| Formula | Space group | Method | Result |
|---|---|---|---|
| KBi2 | Fd-3m | DFT-PBEsol | electron-phonon resistivity at 300 K 26.9 micro-ohm cm |
| AgZnGaS3 | C222 | DFT-r2SCAN | ΔHf -0.72 eV/atom |